At the RPBE//rev-vdW-DF2 level, the dissociation of adsorbed SiF(CH3)3 into adsorbed Si(CH3)3 and F on Mo(110) shows an energy of the transition state relative to the gas-phase reactant of 1.29 eV.
At the RPBE//rev-vdW-DF2 level, the reaction CH3OH* → CH2OH* + H* on Ru(0001) precovered with 1.9 (EtCp) per nm² (1.59 nm² cell) (remark: any barrier to entering the layer is left out) shows an energy of the transition state relative to the gas-phase reactant of 1.29 eV.